Formula & Symmetry & Case & Functional & Volume per atom [A^3/atom] \\
\hline
orthorhombic HfGe3O8 & Cmmm & -2.4% biaxial strain in the (001) plane & DFT (PBEsol) & 9.9 \\
trigonal Ru2RhPt & P3m1 & -1.2% uniaxial strain along [1-100] & DFT (PBEsol) & 13.7 \\
triclinic K3Mn2CoF9 & P-1 & - & PBE+U & 15.4 \\
rhombohedral Al2PAs & R3m & - & PW91 & 22.1 \\